DFT results

CH2CH2OH adsorbed on the (0001) surface of Ru precovered with 3.1 Me-amd per nm², 1.59 nm² cell, Me-amd: N,N'-dimethylacetamidinate | optB88-vdW//rev-vdW-DF2 (remark: the same calculation in rev-vdW-DF2 missed its lab check on clean surfaces; the clean surface's cell may differ in width) | change in adsorption energy from the clean surface (positive if weaker): 1.06 eV